DFT (PBEsol) gives randomly distributed N interstitials in NiSi (space group Pnma, no. 62) (3.1 per 100 lattice sites) (remark: a cell changed shape, which a film might not allow) a typical spacing from one nitrogen atom to the closest other nitrogen atom of 4.41 angstrom, a typical separation of N from its nearest Ni neighbour of 1.90 angstrom, a typical separation of N from its nearest Si neighbour of 1.73 angstrom, a typical spacing from one nickel atom to the closest other nickel atom of 2.60 angstrom, a typical separation of Ni from its nearest Si neighbour of 2.27 angstrom and a typical spacing from one silicon atom to the closest other silicon atom of 2.66 angstrom.